{"compound": "fluorinated (-111) facet of m-HfO2 (θ_F = 18.3 nm⁻²)", "system": "surface Hf atom (bonded to 4 F and 4 O; 2.2 Å below the adsorbate-free surface's top heavy atom) beside intact adsorbed EtSH, coverage 0.76 × 10¹⁴ cm⁻²", "method": "PBEsol ΔSCF on r²SCAN+rVV10 geometries", "remark": "its lab check passed, but had no case like this; the surface is metastable, as it has a lower form; a bond of the surface opens; less sure for a transition metal in a compound", "hafnium 4f7/2 core-electron binding energy shift (ΔCEBE) from the same level in the substrate [eV]": 0.91}